First-principles data

Calculations on Zr2N2Te (P63/mmc) (at 15 GPa) with DFT-r2SCAN yield a lowest optical-branch frequency at the BZ center (negative for an imaginary mode) of 85.61 cm⁻¹.
With DFT-HSE06, we obtain for Zr$_4$B$_2$TeSe (P$\bar{6}$m2) an electronic DOS in a window of about ±0.2 eV centered on the Fermi energy of 0.391 states/eV per atom.
Calculations on SrP2O6 (P-31m) with DFT-HSE06 yield a calculated min. direct gap of 7.919 eV.
With r²SCAN+D3(BJ), we obtain for Sc$_3$As$_2$S (Immm) (at 20 GPa) a mean atomic volume of 17 Å3/atom.
With DFT (LDA), we obtain for Ga$_5$AsSb$_4$ (Imm2) (remark: doubtful: it includes the strain energy of another functional's geometry) a formation energy from the elements of -0.1 eV/atom.
Calculations on VMg$_3$Se$_4$ (vanadium magnesium selenide) (P$\bar{4}$3m) with vdW-DF-cx yield a formation energy from the elements of -0.8 eV/atom.
Calculations on NiSi2 (Fm-3m) (+0.75% biaxial strain in the (110) plane) with HISS yield a lowest optical-branch frequency at the BZ center (negative for an imaginary mode) of 315.5 cm⁻¹.
With DFT-r2SCAN, we obtain for YPt$_2$Al intermetallic (P6$_3$/mmc) an electronic DOS in a window of about ±0.2 eV centered on the Fermi energy of 0.493 states/eV per atom.